Calculated properties

| crystal | system | functional | remark | result |
|---|---|---|---|---|
| amorphous multicomponent oxide with In, Ga and Zn cations in a mole ratio of 2:1:1 | O atom (bonded to 3 In and 1 Zn; 3.39 Å from the defect) at an O vacancy holding two H (charge 0; as two H on metals; the missing O was bonded to 1 In, 2 Ga and 1 Zn; nearest metals Ga at 1.7 Å, Zn at 1.8 Å, In at 2.2 Å, Ga at 3.1 Å and In at 3.7 Å) | LAK on r2SCAN geometries | such values missed their lab check; a learned potential made the glass | quadrupole coupling C_Q of ¹⁷O 2.35 MHz |
| amorphous oxide of In and Zn in the atomic ratio 1:2 | O atom (bonded to 4 Zn; 2.85 Å from the defect) at interstitial H (charge -1; as H on metal; nearest metals Zn at 1.9 Å, In at 1.9 Å, Zn at 1.9 Å, Zn at 3.2 Å and Zn at 3.2 Å) | LAK on r2SCAN geometries | such values missed their lab check; a learned potential made the glass; usually not the lowest form at this charge; includes a lasting rearrangement of the glass | quadrupole coupling C_Q of ¹⁷O -1.68 MHz |
| amorphous multicomponent oxide with In, Ga and Zn cations in a mole ratio of 2:1:2 | O atom (bonded to 1 In, 1 Ga and 1 Zn; 2.80 Å from the defect) at an O vacancy (charge +2; the missing O was bonded to 1 In, 1 Ga and 1 Zn; nearest metals Zn at 2.7 Å, Zn at 2.7 Å, Ga at 2.8 Å, In at 3.1 Å and Ga at 3.6 Å) | DFT-r2SCAN | such values missed their lab check; a learned potential made the glass; includes a lasting rearrangement of the glass | quadrupole coupling C_Q of ¹⁷O 5.34 MHz; field-gradient asymmetry η 0.56 |
| amorphous InGaZnO4 | O atom (bonded to 1 In, 1 Ga and 2 Zn; 2.74 Å from the defect) at interstitial H (charge -1; as H on metal; nearest metals Ga at 1.7 Å, Zn at 1.7 Å, Zn at 2.7 Å, Ga at 3.3 Å and Ga at 3.3 Å) | HSE06 on r2SCAN geometries | such values missed their lab check; a learned potential made the glass; usually not the lowest form at this charge; includes a lasting rearrangement of the glass | quadrupole coupling C_Q of ¹⁷O 1.30 MHz |
| amorphous oxide of Ga and Zn in the atomic ratio 1:2 | O atom (of a hydroxyl; neighbours Zn at 1.96 Å (which has 4 O), Zn at 2.02 Å (4 O), Zn at 2.27 Å (4 O); H at 0.990 Å; 0.99 Å from the defect) at interstitial H (charge +1; as a hydroxyl; nearest metals Zn at 2.3 Å, Zn at 2.5 Å, Ga at 2.6 Å, Zn at 2.8 Å and Ga at 2.9 Å) | HSE06 on r2SCAN geometries | such values missed their lab check; a learned potential made the glass; includes a lasting rearrangement of the glass | quadrupole coupling C_Q of ¹⁷O -4.27 MHz; field-gradient asymmetry η 0.23 |
| amorphous multicomponent oxide with In, Ga and Zn cations in a mole ratio of 2:3:1 | O atom (bonded to 2 Ga and 1 Zn; 3.28 Å from the defect) at an O vacancy (charge 0; the missing O was bonded to 1 In, 2 Ga and 1 Zn; nearest metals In at 1.6 Å, Ga at 1.7 Å, Ga at 2.3 Å, Zn at 2.8 Å and Ga at 3.4 Å) | DFT-r2SCAN | such values missed their lab check; a learned potential made the glass | quadrupole coupling C_Q of ¹⁷O 5.53 MHz; field-gradient asymmetry η 0.52 |
| amorphous In-Ga oxide (In:Ga = 1:2) | O atom (bonded to 3 Ga at 1.84 to 1.92 Å), defect-free, quenched sample 5 | LAK on r2SCAN geometries | such values missed their lab check; a learned potential made the glass | quadrupole coupling C_Q of ¹⁷O -3.34 MHz |
| amorphous In-Zn oxide (In:Zn = 5:1) | O atom (bonded to 3 In and 1 Zn; 3.48 Å from the defect) at interstitial H (charge -1; as a hydroxyl; nearest metals Zn at 2.4 Å, Zn at 2.4 Å, Zn at 2.5 Å, In at 2.5 Å and In at 3.1 Å) | LAK on r2SCAN geometries | such values missed their lab check; a learned potential made the glass; metals trap two of the electrons, and in HSE06 such forms are almost never as stable as charge +1; includes a lasting rearrangement of the glass | quadrupole coupling C_Q of ¹⁷O 2.13 MHz |